Simulation summary

HSE06 on r²SCAN geometries gives a Zn atom (neighbours O at 1.92, 1.93, 1.99 and 2.01 Å; nearest metal Zn at 3.00 Å; 4.71 Å from the defect) at an O vacancy holding one H (charge 0; as H on metal; the missing O was bonded to 3 In and 1 Ga; nearest metals Ga at 1.9 Å, In at 2.3 Å, In at 2.5 Å, In at 2.8 Å and In at 2.9 Å) in amorphous InGaZnO₄ with a low mass density of 5.53 g cm⁻³ (remark: not checked against measurements; a learned potential made the glass; the isotropic part lacks core polarization; this form is never the stable one in HSE06) an isotropic ⁶⁷Zn hyperfine coupling constant of -4.9 MHz, a smallest-magnitude principal value of the ⁶⁷Zn hyperfine tensor of -4.6 MHz, a principal ⁶⁷Zn hyperfine coupling constant of intermediate magnitude of -4.8 MHz and a largest-magnitude principal value of the ⁶⁷Zn hyperfine tensor of -5.3 MHz.